## Si4GeC3 (space group P-43m), Ga substituting for Si, 12.5% Ga
DFT (PBE) results
remark: doubtful
mean distance between the dopant and its 4 nearest neighbours: 2.147 angstrom

## cristobalite-like boron orthophosphate, point defect Cd_B, 1 in 5
DFT (r2SCAN) results
mean distance between the dopant and its 4 nearest neighbours: 2.111 angstrom
lattice volume change on a per-atom basis: 15.90 %

## Hf2 O6 Ti1 (space group C222, No. 21), point defect Ag_Hf, 12.5% Ag
DFT (PBEsol) results
mean distance between the dopant and its 4 nearest neighbours: 1.923 angstrom
lattice volume change on a per-atom basis: -7.192 %

## R8 germanium, point defect Mn_Ge (site 1 of 2), under +2.4% of biaxial strain in the (0001) plane, 12.5% Mn
DFT (PBE) results
mean distance between the dopant and its 4 nearest neighbours: 2.449 angstrom
lattice volume change on a per-atom basis: -19.43 %

## SiO2 (space group C2), Ag substituting for Si (site 2 of 4), 12.5% Ag
DFT (PBE) results
mean distance between the dopant and its 4 nearest neighbours: 1.981 angstrom
lattice volume change on a per-atom basis: -1.910 %

## HfSiC2 (space group R3m), Ga substituting for Si, 1 in 7
DFT (PBEsol) results
remark: doubtful
mean distance between the dopant and its 4 nearest neighbours: 2.151 angstrom

## Bi2 Cl1 O4 Y1 (space group P4/mmm, No. 123), point defect Cd_Bi, 25% Cd
DFT (r2SCAN) results
remark: doubtful
mean distance between the dopant and its 4 nearest neighbours: 2.209 angstrom

## ordered Zn0.75Cd0.25Te0.5Se0.5 (space group Cmm2, No. 35), point defect Ga_Cd, 1 in 4
DFT (r2SCAN) results
remark: doubtful: two programs disagree under PBEsol
mean distance between the dopant and its 4 nearest neighbours: 2.655 angstrom

## Li4SrSe2Br2 (space group P4/mmm), Sb substituting for Se, 1 in 8
DFT (PBEsol) results
mean distance between the dopant and its 4 nearest neighbours: 2.783 angstrom
lattice volume change on a per-atom basis: -0.372 %

## titanium orthosilicate (space group F-43m, No. 216), point defect Sb_Ti, 1 in 4
DFT (PBEsol) results
mean distance between the dopant and its 4 nearest neighbours: 1.975 angstrom
lattice volume change on a per-atom basis: -5.402 %

## ordered Cd0.25Hg0.25Zn0.5Se0.5Te0.5 (space group Pm, No. 6), point defect Sb_Zn (site 1 of 2), 25% Sb
DFT (PBEsol) results
mean distance between the dopant and its 4 nearest neighbours: 2.945 angstrom
lattice volume change on a per-atom basis: 1.415 %

## C6 Si5 Sn1 (space group P3m1, No. 156), point defect Ga_Si (site 2 of 5), 1 in 20
DFT (PBEsol) results
remark: doubtful
mean distance between the dopant and its 4 nearest neighbours: 2.033 angstrom

## ordered Cd0.75Zn0.25S0.5Se0.5 (space group Pm, No. 6), point defect Ga_Cd (site 3 of 3), 1 in 12
DFT (PBE) results
remark: doubtful
mean distance between the dopant and its 4 nearest neighbours: 2.502 angstrom

## moissanite-6H (carborundum), point defect Ga_Si (site 1 of 3), 16.7% Ga
DFT (PBE) results
remark: doubtful
mean distance between the dopant and its 4 nearest neighbours: 2.020 angstrom
lattice volume change on a per-atom basis: 3.263 %

## C1 Ge1 Si2 (space group R3m, No. 160), point defect As_C, 1 in 7
DFT (PBEsol) results
mean distance between the dopant and its 4 nearest neighbours: 2.462 angstrom

## ordered Hf1.5Zr1.5N2O3 (space group Cm, No. 8), point defect Si_N (site 4 of 4), 1 in 8
DFT (PBE) results
remark: doubtful: a label or description may not fit the structure that was computed
mean distance between the dopant and its 4 nearest neighbours: 2.531 angstrom